monoclinic HfO2 (P21/c), pair made of carbon incorporated on the oxygen sublattice and indium incorporated on the hafnium sublattice, most stable geometry for each charge state | HSE06 (remark: the pair may not be bound; not checked against measurements) | ΔV_rel (q = -3, E_F = E_V): 14.5 Å^3 | trace of the relaxation volume tensor for q = -3, E_F at the CBM: 14.4 Å^3 | dΔE_f/dε for (001) in-plane biaxial strain (positive in tension), q = -3, ε_F = 0 at the VBM: -278 meV/% | strain derivative of the defect formation energy under uniaxial tension along [100], charge state -3, Fermi level at the VBM: -208 meV/%
wurtzite ZnO (P63mc), pair made of gallium incorporated on the zinc sublattice and sodium incorporated on the zinc sublattice, most stable geometry for each charge state | DD-r2SCAN (remark: not checked against measurements) | relaxation volume in charge state 0: 4.1 Å^3 | dE_f/dε for biaxial strain in the (001) plane, tension positive, q = 0: -61 meV/% | rate of change of the formation energy with uniaxial-stress tensile strain along [100], q = 0, lowest value over orientations: -24 meV/% | strain derivative of the defect formation energy for uniaxial stress along [100] (tensile strain positive), charge state 0, maximum over defect orientations: -12 meV/%
4H-SiC (P63mc), As on Si's site next to Ti on Si's site, in its lowest form at each charge | DD-r2SCAN (remark: not checked against measurements) | relaxation volume in charge state 0: 9.1 Å^3 | dE_f/dε for biaxial strain in the (001) plane, tension positive, q = 0: -291 meV/% | rate of change of the formation energy with uniaxial-stress tensile strain along [100], q = 0, lowest value over orientations: -132 meV/% | strain derivative of the defect formation energy for uniaxial stress along [100] (tensile strain positive), charge state 0, maximum over defect orientations: -108 meV/%
diamond cubic Si, pair made of substitutional platinum and substitutional antimony, most stable geometry for each charge state | r²SCAN | ΔV_rel (q = +1, E_F = E_V): 10.5 Å^3 | trace of the relaxation volume tensor for q = +1, E_F at the CBM: 7.7 Å^3 | dΔE_f/dε for (001) in-plane biaxial strain (positive in tension), q = +1, ε_F = 0 at the VBM: -80 meV/% | strain derivative of the defect formation energy for uniaxial stress along [110] (tensile strain positive), charge state +1, E_F at the VBM, minimum over defect orientations: -97 meV/% | max. dE_f/dε over orientations (uniaxial stress ∥ [110], tensile ε > 0, q = +1, E_F = E_VBM): 22 meV/%
wurtzite AlN, pair made of hafnium incorporated on the aluminum sublattice and titanium incorporated on the aluminum sublattice, most stable geometry for each charge state | HSE06 (remark: not checked against measurements) | ΔV_rel (q = +1, E_F = E_V): 12.1 Å^3 | trace of the relaxation volume tensor for q = +1, E_F at the CBM: 19.1 Å^3 | dΔE_f/dε for (001) in-plane biaxial strain (positive in tension), q = +1, ε_F = 0 at the VBM: -268 meV/% | strain derivative of the defect formation energy for uniaxial stress along [100] (tensile strain positive), charge state +1, E_F at the VBM, minimum over defect orientations: -109 meV/% | max. dE_f/dε over orientations (uniaxial stress ∥ [100], tensile ε > 0, q = +1, E_F = E_VBM): -88 meV/%
zincblende BN, pair made of iron incorporated on the boron sublattice and a boron vacancy, in the lowest-energy configuration along its migration path | HSE06 (remark: not checked against measurements) | ΔV_rel (q = -3, E_F = E_V): 10.3 Å^3 | trace of the relaxation volume tensor for q = -3, E_F at the CBM: 8.7 Å^3
α-Al2O3 (R-3c), pair made of carbon incorporated on the aluminum sublattice and chlorine incorporated on the oxygen sublattice, most stable geometry for each charge state | r²SCAN (remark: not checked against measurements) | relaxation volume in charge state 0: 12.1 Å^3 | dE_f/dε for biaxial strain in the (001) plane, tension positive, q = 0: -320 meV/% | rate of change of the formation energy with uniaxial-stress tensile strain along [100], q = 0, lowest value over orientations: -158 meV/% | strain derivative of the defect formation energy for uniaxial stress along [100] (tensile strain positive), charge state 0, maximum over defect orientations: -71 meV/%
argutite (GeO2), chromium interstitial, in the lowest-energy configuration along its migration path | HSE06 (remark: a rival form or path lies close; not checked against measurements) | ΔV_rel (q = +3, E_F = E_V): 19.7 Å^3 | trace of the relaxation volume tensor for q = +3, E_F at the CBM: 45.0 Å^3
diamond-cubic Ge, pair made of substitutional indium and substitutional sulfur, most stable geometry for each charge state | r²SCAN | ΔV_rel (q = -1, E_F = E_V): 13.4 Å^3 | trace of the relaxation volume tensor for q = -1, E_F at the CBM: 6.0 Å^3 | minimum dE_f/dε over defect orientations for biaxial tensile strain in the (001) plane, q = -1, E_F at the VBM: -98 meV/% | maximum dE_f/dε over defect orientations for biaxial tensile strain in the (001) plane, q = -1, E_F at the VBM: -39 meV/% | strain derivative of the defect formation energy for uniaxial stress along [110] (tensile strain positive), charge state -1, E_F at the VBM, minimum over defect orientations: -98 meV/% | max. dE_f/dε over orientations (uniaxial stress ∥ [110], tensile ε > 0, q = -1, E_F = E_VBM): 2 meV/%
β-Si3N4 (P63/m), Al on Si's site next to Al on Si's site, in its lowest form at each charge | r²SCAN (remark: the pair may not be bound; not checked against measurements) | ΔV_rel (q = -2, E_F = E_V): 9.7 Å^3 | trace of the relaxation volume tensor for q = -2, E_F at the CBM: 5.0 Å^3 | dΔE_f/dε for (001) in-plane biaxial strain (positive in tension), q = -2, ε_F = 0 at the VBM: -195 meV/% | strain derivative of the defect formation energy for uniaxial stress along [100] (tensile strain positive), charge state -2, E_F at the VBM, minimum over defect orientations: -72 meV/% | max. dE_f/dε over orientations (uniaxial stress ∥ [100], tensile ε > 0, q = -2, E_F = E_VBM): -43 meV/%
CuAu-type GaInAs2, cadmium incorporated on the gallium sublattice, ordered alloy, lowest-energy configuration for each charge state | DD-r2SCAN (remark: not checked against measurements) | ΔV_rel (q = -1, E_F = E_V): 10.0 Å^3 | trace of the relaxation volume tensor for q = -1, E_F at the CBM: -5.9 Å^3 | dΔE_f/dε for (001) in-plane biaxial strain (positive in tension), q = -1, ε_F = 0 at the VBM: -22 meV/% | sensitivity of the formation energy to tensile strain along [100] of the tetragonal unit cell with transverse directions stress-free, charge state -1, E_F = VBM: -11 meV/%
alpha-quartz SiO2 (P3221), pair made of gallium incorporated on the silicon sublattice and sulfur incorporated on the oxygen sublattice, most stable geometry for each charge state | r²SCAN (remark: depends on the cell's size; not checked against measurements) | ΔV_rel (q = +1, E_F = E_V): -2.9 Å^3 | trace of the relaxation volume tensor for q = +1, E_F at the CBM: 12.0 Å^3 | dΔE_f/dε for (001) in-plane biaxial strain (positive in tension), q = +1, ε_F = 0 at the VBM: -40 meV/% | strain derivative of the defect formation energy for uniaxial stress along [100] (tensile strain positive), charge state +1, E_F at the VBM, minimum over defect orientations: -81 meV/% | max. dE_f/dε over orientations (uniaxial stress ∥ [100], tensile ε > 0, q = +1, E_F = E_VBM): 18 meV/%
zincblende GaAs, pair made of an arsenic-on-gallium antisite defect and copper incorporated on the gallium sublattice, most stable geometry for each charge state | DD-r2SCAN | ΔV_rel (q = +1, E_F = E_V): -0.9 Å^3 | trace of the relaxation volume tensor for q = +1, E_F at the CBM: 17.3 Å^3 | minimum dE_f/dε over defect orientations for biaxial tensile strain in the (001) plane, q = +1, E_F at the VBM: -11 meV/% | maximum dE_f/dε over defect orientations for biaxial tensile strain in the (001) plane, q = +1, E_F at the VBM: 36 meV/% | strain derivative of the defect formation energy for uniaxial stress along [110] (tensile strain positive), charge state +1, E_F at the VBM, minimum over defect orientations: -16 meV/% | max. dE_f/dε over orientations (uniaxial stress ∥ [110], tensile ε > 0, q = +1, E_F = E_VBM): 52 meV/%
wurtzite GaN, pair made of boron incorporated on the gallium sublattice and manganese incorporated on the gallium sublattice, most stable geometry for each charge state | r²SCAN (remark: not checked against measurements) | ΔV_rel (q = -1, E_F = E_V): -9.4 Å^3 | trace of the relaxation volume tensor for q = -1, E_F at the CBM: -15.2 Å^3 | dΔE_f/dε for (001) in-plane biaxial strain (positive in tension), q = -1, ε_F = 0 at the VBM: 196 meV/% | strain derivative of the defect formation energy for uniaxial stress along [100] (tensile strain positive), charge state -1, E_F at the VBM, minimum over defect orientations: 44 meV/% | max. dE_f/dε over orientations (uniaxial stress ∥ [100], tensile ε > 0, q = -1, E_F = E_VBM): 80 meV/%
ZrHfO4 (Pc), pair made of silicon incorporated on the hafnium sublattice and tungsten incorporated on the hafnium sublattice, ordered alloy, lowest-energy configuration for each charge state | DD-r2SCAN (remark: not checked against measurements) | relaxation volume in charge state 0: -0.4 Å^3
monoclinic Ga2O3, pair made of calcium incorporated on the gallium sublattice and zinc incorporated on the gallium sublattice, most stable geometry for each charge state | r²SCAN (remark: not checked against measurements) | ΔV_rel (q = -1, E_F = E_V): 15.3 Å^3 | trace of the relaxation volume tensor for q = -1, E_F at the CBM: 8.0 Å^3
cubic InP (F-43m), pair made of beryllium incorporated on the indium sublattice and nitrogen incorporated on the phosphorus sublattice, most stable geometry for each charge state | DD-r2SCAN (remark: the pair may not be bound) | ΔV_rel (q = -1, E_F = E_V): -49.8 Å^3 | trace of the relaxation volume tensor for q = -1, E_F at the CBM: -63.9 Å^3 | dΔE_f/dε for (001) in-plane biaxial strain (positive in tension), q = -1, ε_F = 0 at the VBM: 201 meV/% | strain derivative of the defect formation energy for uniaxial stress along [110] (tensile strain positive), charge state -1, E_F at the VBM, minimum over defect orientations: 88 meV/% | max. dE_f/dε over orientations (uniaxial stress ∥ [110], tensile ε > 0, q = -1, E_F = E_VBM): 111 meV/%
monoclinic ZrO2 (P21/c), pair made of chlorine incorporated on the oxygen sublattice and niobium incorporated on the zirconium sublattice, most stable geometry for each charge state | r²SCAN (remark: not checked against measurements) | ΔV_rel (q = +1, E_F = E_V): -0.6 Å^3 | trace of the relaxation volume tensor for q = +1, E_F at the CBM: -0.5 Å^3
zinc-blende GaP (F-43m), Cd on Ga's site next to a vacancy of Ga, in its lowest form at each charge | DD-r2SCAN (remark: the pair may not be bound; not checked against measurements) | ΔV_rel (q = -4, E_F = E_V): -0.8 Å^3 | trace of the relaxation volume tensor for q = -4, E_F at the CBM: 10.6 Å^3 | minimum dE_f/dε over defect orientations for biaxial tensile strain in the (001) plane, q = -4, E_F at the VBM: -2 meV/% | maximum dE_f/dε over defect orientations for biaxial tensile strain in the (001) plane, q = -4, E_F at the VBM: 19 meV/% | strain derivative of the defect formation energy for uniaxial stress along [110] (tensile strain positive), charge state -4, E_F at the VBM, minimum over defect orientations: -3 meV/% | max. dE_f/dε over orientations (uniaxial stress ∥ [110], tensile ε > 0, q = -4, E_F = E_VBM): 14 meV/%
rutile SnO2, scandium incorporated on the tin sublattice, most stable geometry for each charge state | HSEsol (remark: not checked against measurements) | relaxation volume in charge state 0: 2.9 Å^3
TaSi2 (P6222), pair made of a boron interstitial and a tantalum vacancy, in a hole beside the vacant site | r²SCAN | relaxation volume in a 243-site supercell: 2.3 Å^3 | distance from the point-defect atom to the closest silicon atom: 1.98 Å | distance from the B defect atom to the center of the vacant site: 2.67 Å | Bader charge of the B defect atom: -2.43 e
C (Fd-3m), pair made of substitutional boron and substitutional sulfur, most stable geometry for each charge state | DD-r2SCAN | relaxation volume in charge state 0: 9.4 Å^3 | min. slope of formation energy vs. (001) biaxial tensile strain across orientational variants of the defect, charge 0: -594 meV/% | max. slope of formation energy vs. (001) biaxial tensile strain across orientational variants of the defect, charge 0: -442 meV/% | rate of change of the formation energy with uniaxial-stress tensile strain along [110], q = 0, lowest value over orientations: -353 meV/% | strain derivative of the defect formation energy for uniaxial stress along [110] (tensile strain positive), charge state 0, maximum over defect orientations: -208 meV/%
wurtzite BeO, pair made of magnesium incorporated on the beryllium sublattice and a beryllium vacancy, in the lowest-energy configuration along its migration path | HSE06 (remark: a rival form or path lies close; not checked against measurements) | ΔV_rel (q = -2, E_F = E_V): 14.0 Å^3 | trace of the relaxation volume tensor for q = -2, E_F at the CBM: -2.0 Å^3
zircon-type HfSiO4, iron interstitial, in the lowest-energy configuration along its migration path | DD-r2SCAN (remark: not checked against measurements) | relaxation volume in charge state 0: 8.3 Å^3